Calculated properties

Task: estimate the rev-vdW-DF2//r2SCAN+rVV10 result for the etch step *YF3 + HF(g) → *YF3-F + H (on 1 O), where F is shared with Y (HF splitting its H-F bond) on fluorinated (111) surface of bixbyite Y₂O₃ (9.3 F per nm²) (supercell cross-section 1.94 nm²) (remark: not checked against measurements; an adsorbed atom ends beneath the surface; the surface has many forms, and lower ones may exist).
Answer: E_product,min − E_reactants for the same dissociation, product bonding not necessarily as written -0.56 eV

Q: What does rev-vdW-DF2//r2SCAN+rVV10 give for the etch step HF(g) → F (on 1 Al) + H (on 1 O), with the surface's O-Al and O-Al parted (HF splitting its H-F bond, starting over Al and O) on a-Al₂O₃ with 7.2 F atoms/nm² (supercell cross-section 1.11 nm²) (remark: not checked against measurements; one patch of a glass that a learned potential made; other bonds change too; the surface is metastable, as it has a lower form)?
A: The E_product,min − E_reactants for the same dissociation, product bonding not necessarily as written is -1.85 eV.

Task: estimate the HSE06-D3(BJ)//r2SCAN+rVV10 result for the etch step *InCl2 + Cl2(g) → *InCl2-Cl + Cl (on 1 As and 1 In), where Cl is shared with In (Cl2 splitting its Cl-Cl bond; once the site has reacted with 2 Cl2) on clean (110) surface of In₀.₅Ga₀.₅As (1.46 nm^2 surface supercell) (remark: not checked against measurements; the alloy is an ordered stand-in).
Answer: E(lowest product found) − E(separated reactants) for the same dissociation (product bonding may differ from the equation) -2.70 eV